DFT results

compound	space group	theory	result
LaNiPtSb2	P4/nmm	r²SCAN	DOS at the Fermi level (SOC included) 0.36 per eV per atom
ZrAgAu6	C2/m	r²SCAN	DOS at the Fermi level (SOC included) 0.38 per eV per atom
CoPt	Pmma	r²SCAN	DOS at the Fermi level (SOC included) 0.70 per eV per atom; atomization energy per atom with SOC 5.01 eV atom⁻¹
Hf6PtAs2	P-62m	r²SCAN	DOS at the Fermi level (SOC included) 0.53 per eV per atom
Ta6Ru5Pt	Immm	r²SCAN	DOS at the Fermi level (SOC included) 0.81 per eV per atom; atomization energy per atom with SOC 7.12 eV atom⁻¹
ordered In1.75Ga0.25Sn	C2/m	r²SCAN	DOS at the Fermi level (SOC included) 0.48 per eV per atom
LiLuPtPb	F-43m	r²SCAN	DOS at the Fermi level (SOC included) 0.005 per eV per atom
Ba3Pt2Zn4	C2/m	r²SCAN	DOS at the Fermi level (SOC included) 0.66 per eV per atom